First-principles data

Within PBE+U, AuCoPO4 [Cmcm] is found to have a lattice constant a of 5.498 Å, a lattice constant b of 8.870 Å and a lattice constant c of 6.771 Å. Within PET-MAD-S 1.6+D3(BJ) (machine-learned potential), NaLiHfMoO6 [R3] is found to have a lowest optical phonon at the zone centre (negative if imaginary) of 127.4 cm⁻¹. normal spinel MgGa2O4 (-1% biaxial strain in the (001) plane) was studied in HSE06@PBE, where its calculated band gap equals 5.02 eV. ScRe5Sn2C2 [I4/mmm] was studied in PET-OMat-S (machine-learned potential), where its bulk modulus equals 229 GPa.